DFT results

crystal & symmetry & system & functional & remark & result \\
\hline
ordered Hf$_{0.5}$Zr$_{0.5}$O$_{2}$ & Pc & La on the Hf site, polar orthorhombic phase, Hf and Zr in alternate (001) planes, charge 0, spin 1/2, about C1 symmetry, nucleus: Zr with 7 O at 2.03 to 2.27 Å, 2.27 Å from the atom with the most spin & DD-PBE0 on HSE06 geometries & a lower, rearranged state exists; the defect's images may have set the spin's place & quadrupolar coupling constant of ⁹¹Zr -33.3 MHz; ∫(ρ↑ − ρ↓) dV over the atom's Voronoi cell -0.004 electrons \\
Pd$_{8}$Al$_{21}$ & I4$_{1}$/a & - & rev-vdW-DF2 & - & nearest-neighbour Al-Al distance 2.679 angstrom; d$_{min}$(Al-Pd) 2.541 angstrom \\
homonuclear pair of neutral lithium atoms in isolation & - & zero of energy at infinitely separated atoms, lowest electronic state obtained & scalar-relativistic LDA & not checked against measurements & energy relative to the separated atoms at R = 1.2 Å 3.690 eV; energy relative to the separated atoms at R = 1.3 Å 2.856 eV; energy relative to the separated atoms at R = 1.4 Å 2.149 eV; energy relative to the separated atoms at R = 1.5 Å 1.534 eV; energy relative to the separated atoms at R = 1.6 Å 1.000 eV; energy relative to the separated atoms at R = 1.8 Å 0.161 eV \\
free pair of neutral iron and arsenic atoms & - & zero of energy at infinitely separated atoms, lowest electronic state obtained & scalar-relativistic PBE0 & not checked against measurements & energy relative to the separated atoms at R = 1.2 Å 38.64 eV; energy relative to the separated atoms at R = 1.3 Å 23.77 eV; energy relative to the separated atoms at R = 1.4 Å 14.16 eV; energy relative to the separated atoms at R = 1.5 Å 8.103 eV; energy relative to the separated atoms at R = 1.6 Å 4.285 eV; energy relative to the separated atoms at R = 1.8 Å 0.185 eV \\
reaction NiCp(NO)* → Ni(Cp)* + NO* on Ni(111) & - & - & rev-vdW-DF2 & - & r(Ni···N) of the scissile bond in the transition structure 2.29 angstrom; abs(ν$_{imag}$) at the TS, rigid slab 296 1/cm; total net Bader charge of the adsorbed species in the TS geometry -0.40 e; ΔZPE‡ (forward) -0.04 eV \\
clean tungsten (110) surface & - & reaction Hf(MeCp)2Me(OMe) → C14H19HfO* + H* (by C-H scission; Hf(MeCp)2Me(OMe) = methoxo(methyl)bis(methylcyclopentadienyl)hafnium) at a full inhibitor layer of 3-hexyne (bound by hexyne → C6H9* + ½ H2; 3.4 per nm²), less one molecule per cell,, 1.48 nm² of surface per supercell & r²SCAN+rVV10 & not checked against measurements & ΔE$_{rxn}$ (separated reactants → adsorbed products) -0.98 eV \\
Σ9 (111)/(-1-15)[1-10] asymmetric tilt grain boundary in CsCl-type RhAl & - & - & r2SCAN & - & largest interstitial site radius, taken to the nearest atomic centre rather than the atom's surface 2.11 angstrom \\
atomic Cl adsorbed on GaAs(110), with one OH on each top Ga and one H on each top As & - & coverage 0.74 per nm² & r²SCAN+rVV10 & a bond of the surface opens & net atoms-in-molecules (Bader) charge on the adsorbate -0.65 e; VL shift upon adsorption -0.15 eV; modulus of the adsorbate's Hirshfeld-projected spin magnetic moment 0.00 Bohr magnetons \\